- the reaction CHC(CF3)O* + O* → CC(CF3)O* + OH* on Rh(111): harmonic transition-state theory on r²SCAN+rVV10//rev-vdW-DF2 (remark: the same calculation in rev-vdW-DF2 missed its lab check on barriers; the slab's lower magnetic state isn't used) log10 of the forward rate constant in s⁻¹ at 200 °C, per site at unit coverages -1.4, log10 of the forward rate constant in s⁻¹ at 300 °C, per site at unit coverages 1.2, log10 of the forward rate constant in s⁻¹ at 400 °C, per site at unit coverages 3.0, log10 of the reverse rate constant in s⁻¹ at 300 °C, per site at unit coverages 2.4
- surface decomposition of CH2CH* to CH2C* + H* on the Si termination of TiSi2(111) in the C54 phase: harmonic transition-state theory on rev-vdW-DF2 (remark: this method missed its lab check on barriers) log₁₀ of the forward rate constant k_f (s⁻¹) at 200 °C 2.6, log₁₀ of the forward rate constant k_f (s⁻¹) at 300 °C 4.5, log₁₀ of the forward rate constant k_f (s⁻¹) at 400 °C 5.8, log10 of the reverse rate constant in s⁻¹ at 300 °C, per site at unit coverages 6.3
- the reaction cyclo[CCCCCH(O)CH]* → CCHCH(O)CCC* on Mo(110): harmonic transition-state theory on rev-vdW-DF2 (remark: this method missed its lab check on barriers) log₁₀ of the forward rate constant k_f (s⁻¹) at 200 °C 9.1, log₁₀ of the forward rate constant k_f (s⁻¹) at 300 °C 9.9, log₁₀ of the forward rate constant k_f (s⁻¹) at 400 °C 10.4, base-10 logarithm of the reverse reaction rate constant in s⁻¹ at 300 °C 2.1
- surface step SiH4* + I* ⟶ SiH3* + HI* on tetragonal MoSi2(112) terminated by Si: harmonic transition-state theory on optB88-vdW//rev-vdW-DF2 (remark: the same calculation in rev-vdW-DF2 missed its lab check on barriers) log10 of the forward rate constant in s⁻¹ at 200 °C, per site at unit coverages -0.5, log10 of the forward rate constant in s⁻¹ at 300 °C, per site at unit coverages 1.6, log10 of the forward rate constant in s⁻¹ at 400 °C, per site at unit coverages 3.0, log10 of the reverse rate constant in s⁻¹ at 300 °C, per site at unit coverages 8.3
- SiBr3* dissociation to SiBr2* + Br* at the (110) surface of tungsten: harmonic transition-state theory on optB88-vdW//rev-vdW-DF2 (remark: the same calculation in rev-vdW-DF2 missed its lab check on barriers; a reactant or product has no intact minimum; further bonds break past the saddle) log₁₀ of the forward rate constant k_f (s⁻¹) at 200 °C 12.0, log₁₀ of the forward rate constant k_f (s⁻¹) at 300 °C 12.1, log₁₀ of the forward rate constant k_f (s⁻¹) at 400 °C 12.1
- the reaction Al(CH3)3* + NiCl2* → Al(CH3)3Cl* + NiCl* on Al/Ni-terminated NiAl(110): harmonic transition-state theory on optB88-vdW//rev-vdW-DF2 (remark: the same calculation in rev-vdW-DF2 missed its lab check on barriers; close to its periodic image, so may depend on the cell's size; a lower path, on which other bonds change too, may exist; only an estimate, as no saddle converged; further bonds break past the saddle) log10 of the forward rate constant in s⁻¹ at 200 °C, per site at unit coverages 3.0, log10 of the forward rate constant in s⁻¹ at 300 °C, per site at unit coverages 4.5, log10 of the forward rate constant in s⁻¹ at 400 °C, per site at unit coverages 5.6, log10 of the reverse rate constant in s⁻¹ at 300 °C, per site at unit coverages 6.9
- CH2C(CH2)NCCHN dissociation into CH2C(CH2)NC and HCN on the Ni-terminated (100) surface of δ-Ni2Si (lattice axes b < a < c): harmonic transition-state theory on RPBE//rev-vdW-DF2 log₁₀ of the forward rate constant k_f (s⁻¹) at 200 °C 2.2, log₁₀ of the forward rate constant k_f (s⁻¹) at 300 °C 4.3, log₁₀ of the forward rate constant k_f (s⁻¹) at 400 °C 5.8, log10 of the reverse rate constant in s⁻¹ at 300 °C, per site at unit coverages 4.1
- reaction Ti(N(CH3)2)3(Cp)* → Ti(N(CH3)2)3* + (Cp)* on Al-terminated Al3Ti(110): harmonic transition-state theory on RPBE//rev-vdW-DF2 (remark: the barrier may be too low, as DFT didn't follow the whole path; DFT didn't follow the whole path; the reactant is unbound in this method, so this means little) log₁₀ of the forward rate constant k_f (s⁻¹) at 200 °C 0.9, log₁₀ of the forward rate constant k_f (s⁻¹) at 300 °C 3.1, log₁₀ of the forward rate constant k_f (s⁻¹) at 400 °C 4.6
- on Ru(0001), the step BH2OC(CH3)(CHC(CH3)(O))(a) → acac(a) + BH2(a), acac: acetylacetonate: harmonic transition-state theory on rev-vdW-DF2 (remark: this method missed its lab check on barriers) log₁₀ of the forward rate constant k_f (s⁻¹) at 200 °C 2.7, log₁₀ of the forward rate constant k_f (s⁻¹) at 300 °C 4.5, log₁₀ of the forward rate constant k_f (s⁻¹) at 400 °C 5.8, log10 of the reverse rate constant in s⁻¹ at 300 °C, per site at unit coverages 7.8, log10 of the reaction probability per gas-surface collision at 300 °C 0.0
- reaction Ir(EtCp)(cod)* + O* → Ir(cod)* + cyclo[C(CH2CH3)(O)CHCHCHCH]* on Ir(111) precovered with 5.0 O per nm², 1.61 nm² cell, cod: 1,5-cyclooctadiene: harmonic transition-state theory on rev-vdW-DF2 (remark: this method missed its lab check on clean surfaces' barriers; only an estimate, as no saddle converged; may be too fast, as any rise to the separated fragments isn't counted; DFT didn't follow the whole path) log10 of the forward rate constant in s⁻¹ at 200 °C, per site at unit coverages -7.0, log10 of the forward rate constant in s⁻¹ at 300 °C, per site at unit coverages -3.5, log10 of the forward rate constant in s⁻¹ at 400 °C, per site at unit coverages -1.1
- the reaction H2O* → OH* + H* on Al-terminated RuAl(100): harmonic transition-state theory on rev-vdW-DF2 (remark: this method missed its lab check on barriers) log₁₀ of the forward rate constant k_f (s⁻¹) at 200 °C 10.0, log₁₀ of the forward rate constant k_f (s⁻¹) at 300 °C 10.4, log₁₀ of the forward rate constant k_f (s⁻¹) at 400 °C 10.7, log10 of the reverse rate constant in s⁻¹ at 300 °C, per site at unit coverages 1.7, log10 of the reaction probability per gas-surface collision at 300 °C -0.4
- acac loss from adsorbed SiCl2OC(CH3)(CHC(CH3)(O)), giving acac* + SiCl2*, on Ni/Si-terminated NiSi(111), acac: acetylacetonate: harmonic transition-state theory on RPBE//rev-vdW-DF2 (remark: the surface itself rearranges) log₁₀ of the forward rate constant k_f (s⁻¹) at 200 °C 6.1, log₁₀ of the forward rate constant k_f (s⁻¹) at 300 °C 7.5, log₁₀ of the forward rate constant k_f (s⁻¹) at 400 °C 8.5
- step NH3* + O* → NH2* + OH* on the Ru/Si-terminated (110) facet of RuSi in the CsCl structure: harmonic transition-state theory on rev-vdW-DF2 (remark: this method missed its lab check on barriers) log10 of the forward rate constant in s⁻¹ at 200 °C, per site at unit coverages 4.1, log10 of the forward rate constant in s⁻¹ at 300 °C, per site at unit coverages 5.4, log10 of the forward rate constant in s⁻¹ at 400 °C, per site at unit coverages 6.4, log10 of the reverse rate constant in s⁻¹ at 300 °C, per site at unit coverages 9.9
- reaction Mo((CH3)3CNH)(NH2)* → Mo((CH3)3CNH2)(NH)* on Mo/N-terminated β-Mo2N(001): harmonic transition-state theory on RPBE//rev-vdW-DF2 (remark: the program warned about an electronic state) log₁₀ of the forward rate constant k_f (s⁻¹) at 200 °C -3.3, log₁₀ of the forward rate constant k_f (s⁻¹) at 300 °C -0.3, log₁₀ of the forward rate constant k_f (s⁻¹) at 400 °C 1.8
- the reaction IrH(PF3)4* + H* → Ir(PF3)4* + H2* on Si-terminated IrSi(011) (axes b < a < c): harmonic transition-state theory on optB88-vdW//rev-vdW-DF2 (remark: the same calculation in rev-vdW-DF2 missed its lab check on barriers) log10 of the forward rate constant in s⁻¹ at 200 °C, per site at unit coverages 3.0, log10 of the forward rate constant in s⁻¹ at 300 °C, per site at unit coverages 4.7, log10 of the forward rate constant in s⁻¹ at 400 °C, per site at unit coverages 6.0, log10 of the reverse rate constant in s⁻¹ at 300 °C, per site at unit coverages 3.6
- CH2NH* → CHNH* + H* on the Si-terminated CoSi2(111) surface: harmonic transition-state theory on rev-vdW-DF2 (remark: this method missed its lab check on barriers) log₁₀ of the forward rate constant k_f (s⁻¹) at 200 °C 4.5, log₁₀ of the forward rate constant k_f (s⁻¹) at 300 °C 6.0, log₁₀ of the forward rate constant k_f (s⁻¹) at 400 °C 7.2, log10 of the reverse rate constant in s⁻¹ at 300 °C, per site at unit coverages 6.0, log10 of the reaction probability per gas-surface collision at 300 °C 0.0